Computed values

Nb6SnIr [Pm-3]; DFT (PBEsol) (remark: doubtful: the cell and its end members may not have kept one structure); energy of mixing ΔE_mix (reference states: Nb3Ir and Nb3Sn, both in space group Pm-3n) 35.33 meV atom⁻¹